Computed values

W (tungsten) (Im3̄m), ordered alloy with Ir on 1 of 16 W sites, neutral W15Ir cell of symmetry Pm-3m, in tension along [100], other stresses relaxed by GGA-PBEsol -> true stress at 1% elongation 3.67 GPa, true stress at 2.5% elongation 8.63 GPa, true stress at 5% elongation 15.3 GPa, true stress at 7.5% elongation 20.2 GPa, true stress at 10% elongation 22.9 GPa, true stress at 11.4% elongation 23.1 GPa